{"formula": "lead zirconium niobium oxide (Pb2ZrNbO6)", "sg": "P4mm", "xc": "DFT-PBEsol", "density of states within about 0.2 eV of the Fermi energy [states/eV per atom]": 0.306}